First-principles data

We ran GGA-PBEsol on the (10-10) surface of AgSnCl3 [R-3, #148] (4.1 Å thick layer) and found that its surface energy is 0.1 J/m2.
When the (100) surface of Hf2CuGe [P21/m, #11] (9.9 Å thick layer) is calculated with HSE (remark: doubtful: it includes the strain energy of another functional's geometry), the surface energy is 1.8 J/m2.
When the (100) surface of Ca4BiTe2Br [I4/mmm, #139] (6.3 Å thick layer) is calculated with r²SCAN+D3(BJ)-ATM+SOC (remark: doubtful: it includes the strain energy of another functional's geometry), the surface energy is 0.4 J/m2.
We ran optB88-vdW on the (100) surface of InGaAl2P4 [I-42m] (11.1 Å film) (remark: doubtful: it includes the strain energy of another functional's geometry) and found that its surface energy is 1.2 J/m2.
We ran r²SCAN+rVV10 on the (100) surface of Ni2GaGe2 [Pmmn, #59] (6.0 Å thick layer) and found that its surface energy is 1.2 J/m2.
We ran PBEsol+SOC on the (001) surface of MgEr2 [I4/mmm, #139] (6.6 Å thick layer) and found that its surface energy is 0.8 J/m2.
We ran r²SCAN on the (010) surface of Sn3Si6C [Imm2, #44] (3.9 Å thick layer) and found that its surface energy is 0.8 J/m2.
When the (11-20) surface of SrCaNiZn [R3m] (4.2 Å film) is calculated with r²SCAN, the surface energy is 0.7 J/m2.
We ran GGA-PBEsol on the (110) surface of VMo [Pm-3m, #221] (8.6 Å thick layer) and found that its surface energy is 3.0 J/m2.
We ran MACE-MPA-0 (machine-learned potential) on the (110) surface of LaYRuPd [F-43m] (7.4 Å film) and found that its surface energy is 0.9 J/m2.
We ran SG4 on the (100) surface of TiNb4 [C2/m] (6.7 Å film) and found that its surface energy is 2.7 J/m2.
When the (110) surface of La5Au [P4/mmm] (5.3 Å film) is calculated with GGA-PBEsol, the surface energy is 0.8 J/m2.